Simulation summary

r2SCAN+rVV10 run on Ca2VN3 (#15) finished: calculated E_P at the smallest direct gap = 0.74 eV
r²SCAN run on niobium oxide dichloride (#5) finished: calculated E_P at the smallest direct gap = 0.00 eV
r2SCAN+D4 run on (PCl4)(SeCl5) (#129) finished: calculated E_P at the smallest direct gap = 0.00 eV
r²SCAN run on mercuric chloride (#62) finished: calculated E_P at the smallest direct gap = 0.03 eV
r2SCAN+rVV10 run on CsKTe3 (#44) finished: calculated E_P at the smallest direct gap = 0.00 eV
r²SCAN run on NaCa4Ta3S12 (#14), gap: HSE06, wavelength: 589, thickness: 500 finished: calculated E_P at the smallest direct gap = 0.21 eV
r2SCAN+rVV10 run on Cs2Ag3Br7 (Pm) finished: calculated E_P at the smallest direct gap = 0.10 eV
r2SCAN+D4 run on Cd3Ti4S8Cl6 (#12) finished: calculated E_P at the smallest direct gap = 0.00 eV
r2SCAN+rVV10 run on Cd3W4Se8Br6 (#149) finished: calculated E_P at the smallest direct gap = 3.06 eV
r2SCAN+rVV10 run on SnSbSe2Cl (#160) finished: calculated E_P at the smallest direct gap = 0.97 eV
r²SCAN run on KCuTiS3 (#62) finished: calculated E_P at the smallest direct gap = 0.00 eV
r2SCAN+rVV10 run on Ba4LaSbTe4 (I4/mmm) finished: calculated E_P at the smallest direct gap = 1.22 eV
r2SCAN+rVV10 run on SrSbSe2F (#14) finished: calculated E_P at the smallest direct gap = 0.04 eV
r²SCAN run on TeSe (#1) finished: calculated E_P at the smallest direct gap = 1.95 eV
r²SCAN run on zirconium diselenide (#227) finished: calculated E_P at the smallest direct gap = 0.39 eV, calculated offset of the absorption edge above E_g = 0.22 eV
r2SCAN+rVV10 run on ZnP2S3 (#2) finished: calculated E_P at the smallest direct gap = 2.65 eV
r2SCAN+rVV10 run on BC2N (Amm2) finished: calculated E_P at the smallest direct gap = 3.76 eV
r²SCAN run on Sr3SbAs (#148) finished: calculated E_P at the smallest direct gap = 2.28 eV, calculated offset of the absorption edge above E_g = 0.19 eV
r2SCAN+rVV10 run on KCuTe (#194) finished: calculated E_P at the smallest direct gap = 5.22 eV
r2SCAN+rVV10 run on Cs2SBr4 (#123) finished: calculated E_P at the smallest direct gap = 0.00 eV
r²SCAN run on BaGeTeS (#31) finished: calculated E_P at the smallest direct gap = 1.60 eV
r²SCAN run on K2TeCl4 (I4/mmm) finished: calculated E_P at the smallest direct gap = 0.05 eV
r²SCAN run on NaMg4GaP4 (#12), gap: HSE06, wavelength: 589, thickness: 500 finished: calculated E_P at the smallest direct gap = 0.30 eV
r²SCAN run on LiCa3SnSb (#26), gap: G0W0, wavelength: 1064, thickness: 500 finished: calculated E_P at the smallest direct gap = 0.96 eV
r²SCAN run on Sn2Nb2O7 (#80) finished: calculated E_P at the smallest direct gap = 0.60 eV
r2SCAN+rVV10 run on Cd2ZnTe3 (#36) finished: calculated E_P at the smallest direct gap = 8.28 eV, calculated offset of the absorption edge above E_g = 0.08 eV
PBE run on Li2Sr2As2Te (#166), gap: HSE06, wavelength: 589, thickness: 500 finished: calculated E_P at the smallest direct gap = 0.56 eV
r²SCAN run on antiferrodistortive strontium titanate finished: calculated E_P at the smallest direct gap = 0.00 eV
r²SCAN run on SbOI (P21) finished: calculated E_P at the smallest direct gap = 4.59 eV
r²SCAN run on Ba4BeO3Te2 (#194) finished: calculated E_P at the smallest direct gap = 0.64 eV
r²SCAN run on AgSnF7 (#8) finished: calculated E_P at the smallest direct gap = 0.00 eV
r2SCAN+rVV10 run on NaSnTeI (#129) finished: calculated E_P at the smallest direct gap = 2.44 eV